Within r²SCAN, Mg2IrCu3 (R-3m) is found to have a magnetic moment of 0.00 μB per atom. Within r²SCAN, Er4UC4 (I4/m, No. 87) (remark: 4f moments left out) is found to have a magnetic moment of 0.00 μB per atom. Within r²SCAN, Ir3Zn5 (Amm2) is found to have a magnetic moment of 0.00 μB per atom. Within r²SCAN, Li2SrAl2Ge2 (R-3m, No. 166) is found to have a magnetic moment of 0.00 μB per atom. Within r²SCAN, Ti2SiN (P6_3/mmc, No. 194) is found to have a magnetic moment of 0.00 μB per atom. Within r²SCAN, Sc2Mg2Ag (I4/mmm) is found to have a magnetic moment of 0.00 μB per atom. Within r²SCAN, LuMoC2 (Pnma) is found to have a magnetic moment of 0.00 μB per atom. Within r²SCAN+rVV10, NaInSi2O6 (C2/c, No. 15) is found to have a magnetic moment of 0.00 μB per atom. Within PBEsol, TiSnO4 (Cmm2, No. 35) is found to have a magnetic moment of 0.00 μB per atom. La2C (R-3m, No. 166) was studied in r²SCAN, where its magnetic moment equals 0.00 μB per atom. SmPtGe (Pnma) was studied in r²SCAN (remark: 4f moments left out), where its magnetic moment equals 0.00 μB per atom. Within r²SCAN+U, BiCo2O6 (P-31m, No. 162) is found to have a magnetic moment of 0.11 μB per atom. Within r²SCAN, InGaTe (P3m1, No. 156) is found to have a magnetic moment of 0.00 μB per atom. Within r²SCAN, PbGe3 (P-4m2) is found to have a magnetic moment of 0.00 μB per atom. Within r²SCAN, Bi3Mo2AsO12 (P1) is found to have a magnetic moment of 0.00 μB per atom. GeSeS (P2_1/c, No. 14) was studied in r²SCAN, where its magnetic moment equals 0.00 μB per atom. Within HSE06+D3, Na3WN3 (Cc, No. 9) is found to have a magnetic moment of 0.00 μB per atom. β-molybdenum monoboride was studied in optB86b-vdW, where its magnetic moment equals 0.00 μB per atom. cubic strontium chromite was studied in r²SCAN, where its magnetic moment equals 0.00 μB per atom. Within r²SCAN, Cr3Mn8Si8 (Pnma, No. 62) is found to have a magnetic moment of 0.00 μB per atom. Within r²SCANh, BaSr2O3 (P-3m1) is found to have a magnetic moment of 0.00 μB per atom. Within r²SCAN, MnFe5Al6 (P4/mmm) is found to have a magnetic moment of 0.04 μB per atom. CdInAsS (R3m, No. 160) was studied in HSE06+D3, where its magnetic moment equals 0.00 μB per atom. Ti8O13 (R-3, No. 148) was studied in r²SCAN+rVV10, where its magnetic moment equals 0.00 μB per atom. Within r²SCAN+rVV10, PbSc2Te4 (Pnma, No. 62) is found to have a magnetic moment of 0.00 μB per atom. lead magnesium tungstate (Pb2MgWO6) (Fm-3m, No. 225) was studied in r²SCAN, where its magnetic moment equals 0.00 μB per atom. Within r²SCAN, Tl2MgSiTe4 (I-42m, No. 121) is found to have a magnetic moment of 0.00 μB per atom. PtTeCl2 (P-1, No. 2) was studied in r²SCAN+rVV10, where its magnetic moment equals 0.00 μB per atom. ZrAuIn (F-43m) was studied in HSE06, where its magnetic moment equals 0.00 μB per atom. Within r²SCAN, BeHgSi2As4 (I-4) is found to have a magnetic moment of 0.00 μB per atom. TlNi3O6 (Cmcm, No. 63) was studied in r²SCAN, where its magnetic moment equals 0.00 μB per atom. Within r²SCAN, Mo6ZnSi (Pm-3) is found to have a magnetic moment of 0.00 μB per atom.